orthorhombic CsKAu (#63)
functional: r2SCAN, from the optical spectrum
ħω_p (Drude): 2.38 eV

tetragonal HfGeS (#129)
functional: r2SCAN+rVV10, from the optical spectrum
ħω_p (Drude): 3.22 eV

tetragonal RbRh2P2 (#139), wavelength: 633, thickness: 10
functional: r2SCAN+rVV10, from the optical spectrum
ħω_p (Drude): 3.48 eV

tetragonal BaPt2B (#127), wavelength: 633, thickness: 10
functional: PBEsol, from the optical spectrum
ħω_p (Drude): 3.33 eV

cubic NiAsS (#198)
functional: r2SCAN, from the optical spectrum
ħω_p (Drude): 2.98 eV

cubic ScRh6Ir (#225)
functional: r2SCAN, from the optical spectrum
ħω_p (Drude): 7.14 eV

tetragonal Ag4BrF2 (#123)
functional: r2SCAN+rVV10, from the optical spectrum
ħω_p (Drude): 3.14 eV

trigonal KAs8 (#164)
functional: r2SCAN, from the optical spectrum
ħω_p (Drude): 3.66 eV